DFT results

the loss of F⁻ from FeF$_2$(CO) on gas-phase electron attachment to leave neutral FeF(CO) was studied in CCSD(T)//ωB97X-D3(BJ) (remark: not checked against measurements), where its thermochemical threshold energy at 0 K equals 1.66 eV. the gas-phase dissociative ionization e⁻ + SiMe2(SiMe3) → SiMe2 + SiMe3⁺ + 2 e⁻ was studied in ωB97M-V//ωB97X-D3(BJ) (remark: not checked against measurements), where its thermochemical threshold energy at 0 K equals 8.31 eV. the F⁻ + MoHF$_4$⁺ (rearranged) ion-pair channel of gas-phase MoHF$_5$ under electron impact was studied in CCSD(T)//ωB97X-D3(BJ) (remark: not checked against measurements; some of this molecule's thresholds have a large triples correction; lacks the spin-orbit correction), where its thermochemical threshold energy at 0 K equals 9.39 eV. Within ωB97M-V//ωB97X-D3(BJ), the gas-phase dissociative ionization e⁻ + BEtCl → BCl⁺ + C2H5 + 2 e⁻ (remark: not checked against measurements) is found to have a thermochemical threshold energy at 0 K of 12.47 eV. the gas-phase dissociative electron attachment e⁻ + RuClBr2 → RuBr2⁻ + Cl was studied in r²SCAN-D4//ωB97X-D3(BJ) (remark: not checked against measurements), where its thermochemical threshold energy at 0 K equals 0.32 eV. Within PBE0-D3(BJ)//ωB97X-D3(BJ), the gas-phase ion-pair formation e⁻ + CoF(OH) → CoF⁺ + OH⁻ + e⁻ (remark: not checked against measurements) is found to have a thermochemical threshold energy at 0 K of 11.24 eV. Within PBE0-D3(BJ)//ωB97X-D3(BJ), the gas-phase dissociative ionization e⁻ + HNEt2 → CH3CH2NHCH2CH2 + H⁺ + 2 e⁻ (parent molecule: diethylamine) is found to have a thermochemical threshold energy at 0 K of 17.79 eV. the gas-phase ion-pair dissociation e⁻ + GeHFCl$_2$ → GeFCl$_2$⁺ + H⁻ + e⁻ was studied in B2GP-PLYP-D3(BJ)//ωB97X-D3(BJ) (remark: not checked against measurements), where its thermochemical threshold energy at 0 K equals 11.70 eV. Within r²SCAN-D4//ωB97X-D3(BJ), the gas-phase ion-pair formation e⁻ + W(O)H → WO⁺ + H⁻ + e⁻ (remark: not checked against measurements) is found to have a thermochemical threshold energy at 0 K of 10.00 eV. the loss of H⁻ from GaHBr on gas-phase electron attachment to leave neutral GaBr was studied in ωB97M-V//ωB97X-D3(BJ) (remark: not checked against measurements), where its thermochemical threshold energy at 0 K equals 0.19 eV. the gas-phase dissociative electron attachment e⁻ + ZnMe(NCO) → ZnMe⁻ + NCO was studied in B2GP-PLYP-D3(BJ)//ωB97X-D3(BJ) (remark: not checked against measurements), where its thermochemical threshold energy at 0 K equals 3.95 eV. Within r²SCAN-D4//ωB97X-D3(BJ), the F-loss channel forming GeF(NH$_2$)$_2$⁻ in DEA to gaseous GeF$_2$(NH$_2$)$_2$ (remark: not checked against measurements) is found to have a thermochemical threshold energy at 0 K of 3.43 eV. the gas-phase dissociative ionization e⁻ + MgCl(OEt) → MgCl + OEt⁺ (rearranged) + 2 e⁻ was studied in r²SCAN-D4//ωB97X-D3(BJ) (remark: not checked against measurements), where its thermochemical threshold energy at 0 K equals 10.18 eV. Within r²SCAN-D4//ωB97X-D3(BJ), the gas-phase DEA channel C$_2$HCl$_3$ + e⁻ → CCl$_2$ + CHCl⁻ (parent molecule: trichloroethylene) (remark: not checked against measurements) is found to have a thermochemical threshold energy at 0 K of 4.40 eV. Within r²SCAN-D4//ωB97X-D3(BJ), the loss of O⁻ from YOCl on gas-phase electron attachment to leave neutral YCl (remark: not checked against measurements) is found to have a thermochemical threshold energy at 0 K of 5.64 eV. Within ωB97M-V//ωB97X-D3(BJ), the gas-phase dissociative ionization e⁻ + TiCpH2 → TiH2⁺ (rearranged) + Cp + 2 e⁻ (remark: not checked against measurements; unsure, as CCSD(T) disagrees) is found to have a thermochemical threshold energy at 0 K of 10.95 eV. Within PBE0-D3(BJ)//ωB97X-D3(BJ), the gas-phase ion-pair formation e⁻ + AuMe(NH3) → AuMe⁻ + NH3⁺ + e⁻ (remark: not checked against measurements) is found to have a thermochemical threshold energy at 0 K of 10.66 eV. the gas-phase dissociative electron attachment e⁻ + InMe2(SH) → InMe(SH) + CH3⁻ was studied in PBE0-D3(BJ)//ωB97X-D3(BJ) (remark: not checked against measurements), where its thermochemical threshold energy at 0 K equals 2.65 eV. the gas-phase dissociative ionization e⁻ + pyrazine → C4H3N2⁺ (SMILES [c]1cnccn1) + H + 2 e⁻ was studied in CCSD(T)//ωB97X-D3(BJ), where its thermochemical threshold energy at 0 K equals 12.52 eV. the gas-phase ion-pair formation e⁻ + MoO2H2 → Mo(O)H2⁺ + O⁻ + e⁻ was studied in ωB97M-V//ωB97X-D3(BJ) (remark: not checked against measurements), where its thermochemical threshold energy at 0 K equals 13.14 eV. the gas-phase dissociative ionization e⁻ + Si(O)MeCl → Si(O)Me + Cl⁺ + 2 e⁻ was studied in PBE0-D3(BJ)//ωB97X-D3(BJ) (remark: not checked against measurements), where its thermochemical threshold energy at 0 K equals 17.48 eV. the H-loss channel forming NiI⁻ in DEA to gaseous NiHI was studied in PBE0-D3(BJ)//ωB97X-D3(BJ) (remark: not checked against measurements; a ground state's spin is unsure), where its thermochemical threshold energy at 0 K equals 0.73 eV. Within PBE0-D3(BJ)//ωB97X-D3(BJ), the gas-phase electron–CHClBr$_2$ collision process yielding the CClBr$_2$⁺ fragment ion, a neutral H atom and 2 free electrons is found to have a thermochemical threshold energy at 0 K of 11.66 eV. the gas-phase dissociative electron attachment e⁻ + TeHEt → TeEt + H⁻ was studied in B2GP-PLYP-D3(BJ)//ωB97X-D3(BJ) (remark: not checked against measurements), where its thermochemical threshold energy at 0 K equals 2.11 eV.